{"compound": "M'-yttrium tantalate", "space_group": "P2/c, no. 13", "system": "(010) slab, 10.8 Å thick", "method": "LDA", "remark": "doubtful: it includes the strain energy of another functional's geometry", "surface energy per unit area [J/m2]": 1.05}
{"compound": "Co2Si-type dinickel germanide", "system": "(001) slab, 14.6 Å thick", "method": "PBEsol", "remark": "doubtful: it includes the strain energy of another functional's geometry", "surface energy per unit area [J/m2]": 2.08}
{"compound": "LiFeP", "space_group": "P4/nmm", "system": "(100) surface, 3.7 Å film", "method": "PET-OMat-S (machine-learned potential)", "surface energy per unit area [J/m2]": 1.39}
{"compound": "intermetallic ZnIn2", "space_group": "I4/mcm, no. 140", "system": "(101) slab, 6.6 Å thick", "method": "PET-OMat-S (machine-learned potential)", "surface energy per unit area [J/m2]": 0.42}
{"compound": "TaNbCTe", "space_group": "Imm2", "system": "(100) surface, 9.6 Å film", "method": "PET-MAD-S 1.6 (machine-learned potential)", "surface energy per unit area [J/m2]": 0.99}
{"compound": "WAs2 (tungsten diarsenide)", "space_group": "C2/m, no. 12", "system": "(100) slab, 8.0 Å thick", "method": "PBE", "surface energy per unit area [J/m2]": 1.14}
{"compound": "In3Ga2AlP6 (indium gallium aluminum phosphide)", "space_group": "C2, no. 5", "system": "(100) slab, 18.0 Å thick", "method": "r2SCAN", "surface energy per unit area [J/m2]": 0.77}
{"compound": "RuCoSi2 (ruthenium cobalt silicide)", "space_group": "P4/mmm, no. 123", "system": "(110) slab, 6.1 Å thick", "method": "MACE-MPA-0 (machine-learned potential)", "surface energy per unit area [J/m2]": 1.37}
{"compound": "SrSnN2 (strontium tin nitride)", "space_group": "P4/nmm, no. 129", "system": "(100) slab, 8.0 Å thick", "method": "PBEsol", "remark": "doubtful: it includes the strain energy of another functional's geometry", "surface energy per unit area [J/m2]": 0.92}
{"compound": "Ga2BAsSb2", "space_group": "Imm2, no. 44", "system": "(100) slab, 4.0 Å thick", "method": "SevenNet-0 (machine-learned potential)", "surface energy per unit area [J/m2]": 0.27}
{"compound": "L12-ordered Fe3Pt", "system": "(111) slab, 6.4 Å thick", "method": "LDA (VWN)", "remark": "doubtful: it includes the strain energy of another functional's geometry", "surface energy per unit area [J/m2]": 2.53}
{"compound": "In2PBi", "space_group": "R3m, no. 160", "system": "(11-20) slab, 6.6 Å thick", "method": "PBEsol", "surface energy per unit area [J/m2]": 0.41}
{"compound": "TiNbGe4 (titanium niobium germanide)", "space_group": "F222, no. 22", "system": "(110) slab, 4.4 Å thick", "method": "PBE", "surface energy per unit area [J/m2]": 1.57}
{"compound": "intermetallic PtNiAl3", "space_group": "P3m1, no. 156", "system": "(11-20) slab, 8.2 Å thick", "method": "PBEsol", "surface energy per unit area [J/m2]": 1.71}
{"compound": "ordered CdS0.25Se0.75", "space_group": "Cm, no. 8", "system": "(010) slab, 10.6 Å thick", "method": "PBEsol", "surface energy per unit area [J/m2]": 0.32}
{"compound": "zinc-blende GaP", "space_group": "F-43m", "system": "(110) surface, 7.7 Å film", "measured": "surface energy 0.94 J/m² ((110) face, fracture energy, fracture experiments)", "method": "rSCAN", "remark": "doubtful: it includes the strain energy of another functional's geometry", "surface energy per unit area [J/m2]": 0.90}
{"compound": "CaCdF4", "space_group": "P4/mmm", "system": "(101) surface, 6.4 Å film", "method": "PET-MAD-S 1.6 (machine-learned potential)", "surface energy per unit area [J/m2]": 0.50}
{"compound": "ordered Sc0.5In0.5N", "space_group": "C2/m, no. 12", "system": "(010) slab, 4.9 Å thick", "method": "PBE", "surface energy per unit area [J/m2]": 2.14}
{"compound": "intermetallic NiFe", "space_group": "C2/m, no. 12", "system": "(001) slab, 17.0 Å thick", "method": "vdW-DF-C09", "remark": "doubtful: it includes the strain energy of another functional's geometry", "surface energy per unit area [J/m2]": 3.31}
{"compound": "MgZn2O3 (magnesium zinc oxide)", "space_group": "Cmc2_1, no. 36", "system": "(100) slab, 14.6 Å thick", "method": "WC", "remark": "doubtful: it includes the strain energy of another functional's geometry", "surface energy per unit area [J/m2]": 1.29}
{"compound": "TaWN2", "space_group": "Imm2", "system": "(100) surface, 5.8 Å film", "method": "r2SCAN", "surface energy per unit area [J/m2]": 2.57}
{"compound": "TiTaSi4 (titanium tantalum silicide)", "space_group": "Amm2, no. 38", "system": "(010) slab, 7.1 Å thick", "method": "PBE", "remark": "doubtful: it includes the strain energy of another functional's geometry", "surface energy per unit area [J/m2]": 1.78}
{"compound": "monoclinic strontium zinc tungstate", "system": "(010) slab, 11.4 Å thick", "method": "PBEsol", "remark": "doubtful: it includes the strain energy of another functional's geometry", "surface energy per unit area [J/m2]": 1.45}
{"compound": "Ni2AuSn", "space_group": "Fm-3m", "system": "(110) surface, 8.6 Å film", "method": "PBE", "remark": "doubtful: it includes the strain energy of another functional's geometry", "surface energy per unit area [J/m2]": 0.88}